Calculated properties

BaMn2PAs [I4mm, no. 107]; DFT (PBEsol); lattice constant a: 3.792 Å; lattice constant c: 12.91 Å; density: 6.315 g/cm³; mean distance to the nearest neighbour: 2.477 Å
CoNi5In2 [I4/mmm]; HSE06 hybrid DFT (remark: doubtful: it relaxed to a cell whose proportions differ from the given one's by over 8%); volume: 13.2 Å³/atom
Fe12Si5 [R32, no. 155]; PET-OMat-S (machine-learned potential) (remark: without LO-TO splitting); highest zone-center phonon: 435 cm-1
NaLiRaSnS4 [I-4, no. 82]; mBJ; electron effective mass: 0.76 m_e
KPbTa2O6 [Fm-3m, no. 225]; MACE-MPA-0 (machine-learned potential); shear modulus (Hill average): 80.54 GPa; Young's modulus (Hill average): 208.4 GPa; elastic constant C11: 310.5 GPa; elastic constant C12: 97.31 GPa; elastic constant C44: 66.69 GPa; Poisson's ratio (Hill average): 0.294
PbZrSi2O7 [C2, no. 5], constrained to the CaZrSi2O7 lattice; evGW0@PBEsol; calculated band gap: 5.64 eV
Sn2ZrS4Te2 [P-3m1, no. 164]; OFR2; density of states within about 0.2 eV of the Fermi level: 0.274 states/eV per atom
Hf3Ti2S5Se5 [Cm, no. 8], under biaxial strain of -2% in the (010) plane; HISS; calculated band gap: 0.88 eV
Ba2NbMoO6 [Fm-3m]; DFT-LDA (remark: not the ground state); density of states within about 0.2 eV of the Fermi level: 0.369 states/eV per atom; largest spin moment on one atom: 0.053 μB
CaZn2O3 [Immm], at 10 GPa; HSE06 hybrid DFT; longest distance from O to its first shell of neighbours: 2.074 Å; change in volume: -6.449 %
PbPtN [P42/mmc, no. 131]; DFT (PBEsol); density of states within about 0.2 eV of the Fermi level: 0.342 states/eV per atom
Fe5Ge [P4/mmm]; DFT (PBEsol) (remark: doubtful: it relaxed to a cell whose proportions differ from the given one's by over 8%); bulk modulus: 193 GPa
LaIr2SnSi [I4mm, no. 107]; HSE06 hybrid DFT; lowest optical phonon at the zone centre (negative if imaginary): 111.6 cm⁻¹
HgBe4SSe4 [R3m]; HSE06 hybrid DFT; volume: 18.5 Å³/atom
RbSc5Te8 [C2/m, no. 12], +1% axial strain in the [100] direction; DFT (PBEsol); volume: 30.5 Å³/atom
Pt5CuP [P4/mmm, no. 123], +1.2% axial strain in the [100] direction; r2SCAN meta-GGA; volume: 14.9 Å³/atom